Simulation summary

[LDA (VWN)] NaCl-type cadmium sulphide (remark: doubtful: it includes the strain energy of another functional's geometry): energy relative to the wurtzite structure = 71.24 meV/atom
[MS2] gallium(III) nitride (space group P63/mmc): energy relative to the wurtzite structure = 593.3 meV/atom